Computed values

Within r2SCAN+U, the bismuth iron oxide Bi2FeO6 [P-3, #147] is found to have a ΔE_f of -1.2 eV/atom.
CdZn3As2I2 [C2, #5] (light: lamp, lifetime: 1, gap: HSE06, bands: semilocal) was studied in AMSET (on r2SCAN's bands), where its μ_n in the cell equals 167.6 cm²/Vs and its μ_p in the cell equals 16.5 cm²/Vs.
Zr3Ta3Si2B [P-62m, #189] was studied in r2SCAN, where its net magnetization equals 0.0 μ_B/atom.
Within r2SCAN+rVV10, ordered AlSb0.8P0.2 [Pna21, #33] is found to have a ΔE_f of -0.3 eV/atom.